Computed values

K<sub>2</sub>SeI<sub>2</sub>Br<sub>4</sub> (I4/m, #87)
functional: r2SCAN+rVV10
E above hull: 30 meV per atom
cohesive energy (E<sub>coh</sub>): 2.41 eV atom⁻¹
ρ: 4.04 g/cc
formation energy with SOC: -0.916 eV atom⁻¹

MoRhPdPt (P4mm)
functional: r²SCAN
g(E<sub>F</sub>): 0.77 per eV per atom

BaMg<sub>4</sub>Mn<sub>6</sub>O<sub>15</sub> (Im-3m, #229)
functional: r2SCAN+U
average Bader charge of Ba: 1.69 e
average Bader charge of Mg: 1.75 e
average Bader charge of Mn: 1.85 e
average Bader charge of O: -1.32 e

Tl2CuNiCl6 (I4/mmm)
functional: r2SCAN+U
effective mass of electrons: 2.80 m₀

ScRh<sub>6</sub>Sb<sub>4</sub> (P-6m2, #187)
functional: r²SCAN
Sc 3d projected DOS at the Fermi level (states/eV per Sc atom): 0.81
Rh 4d projected DOS at the Fermi level (states/eV per Rh atom): 0.63
Sb 5s projected DOS at the Fermi level (states/eV per Sb atom): 0.020
Sb 5p projected DOS at the Fermi level (states/eV per Sb atom): 0.27

SrCaAu (Pnma, #62)
functional: r²SCAN
resistivity–mean free path product along the worst axis: 29.2 ×10⁻¹⁶ Ω m²

Ti6RhTe2 (P-62m)
functional: r²SCAN
volume-normalized absorption cross section of a small nanosphere in water (400–700 nm): 13 μm²/μm³
volume-normalized absorption cross section of a small nanosphere in water (700–1350 nm): 3.9 μm²/μm³

Ba<sub>2</sub>MgCl<sub>6</sub> (P2<sub>1</sub>/c, #14)
functional: r2SCAN+rVV10
E(VB) − E(VB−1): 0.00 eV